Calculated properties

Crystal	Method	Remark	Terrace migration energy for hopping, upper terrace [eV]	Ed for hopping along the lower side of the step edge [eV]	Step-descent barrier by hopping, from the upper step edge [eV]	Ehrlich–Schwoebel barrier for hopping (step-descent saddle energy minus terrace saddle energy) [eV]	Activation energy for step descent via the exchange mechanism, starting at the upper edge [eV]	ES barrier for descent by exchange, E_saddle(step) − E_saddle(terrace) [eV]
a single Ir adatom at a B step (with a triangular microfacet), with Ti in every second site of its edge, of Ir(111)	RPBE	the same calculation in r2SCAN+rVV10 missed its lab check on barriers; the adatom is metastable, as it's lower once it enters or rearranges the surface; the added element's arrangement is assumed	0.403	0.796	0.579	-0.353	0.190	-0.742
a single Cu adatom at a close-packed step, with Al in every second site of its edge, of Cu(100)	RPBE	the same calculation in r2SCAN+rVV10 missed its lab check on barriers; the added element's arrangement is assumed	0.511	0.239	0.513	-0.062	0.538	-0.037
Rh/Rh(111), single adatom at an A-type step with alternating Rh and Ta edge atoms	RPBE	the same calculation in r2SCAN+rVV10 missed its lab check on barriers; the added element's arrangement is assumed	0.208	0.949	0.490	-0.394	0.566	-0.318
individual Cu adatom at the Pt(111) B-step with triangular microfacets	RPBE	the same calculation in r2SCAN+rVV10 missed its lab check on barriers; the program warned about an electronic state	0.153	0.238	0.379	0.198	0.808	0.628
isolated Ru adatom at the A-type step (square microfacet) of Ru(0001), with every third edge site occupied by Al	r²SCAN+rVV10	this method missed its lab check on barriers; the slab's magnetism may be an artefact; the added element's arrangement is assumed	0.547	1.267	0.977	0.643	0.426	0.092
Sb adatom at a close-packed Mo(110) step	r²SCAN+rVV10	this method missed its lab check on barriers; the slab's magnetism may be an artefact	0.635	0.531	0.890	0.533	1.036	0.678